Simulation summary

Q: What does DFT (r2SCAN) give for Co4Rh in I4/m?
A: The magnetic moment is 1.7 μB/atom.